Calculations on the initial uptake of tetrakis(dimethylamido)hafnium after the inhibitor benzaldehyde (100 Pa; a layer with a one-molecule gap in each cell wherever it stays) on clean W(110) vs. amorphous HfO₂ with 6.7 OH/nm² (precursor supplied at 10 Pa) with transition-state theory on optB88-vdW//r²SCAN+rVV10 (no better than guessing on published processes) (remark: r2SCAN+rVV10 missed its lab check on sticking probabilities; first steps on ideal surfaces, not a film's selectivity; one patch of a glass that a learned potential made; this approach missed its lab check on selectivity; uptake on W(110) may be too high) yield a log10[uptake rate on W(110) / uptake rate on HfO₂] at 150 °C of 0.0, a log10[uptake rate on W(110) / uptake rate on HfO₂] at 250 °C of 0.0 and a log10[uptake rate on W(110) / uptake rate on HfO₂] at 350 °C of -0.8.